Simulation summary

crystal	case	functional	remark	effective formation energy (stoichiometric bulk reference, 300 °C) [eV]
the Mo adatom on Mo/Si-terminated C11b MoSi2(110)	ideal cut	GGA-PBEsol	not checked against measurements; its lowest form is Mo on Si's site plus Si adatom; this ideal face wouldn't be stable in equilibrium; may not be converged with the cell's size	2.04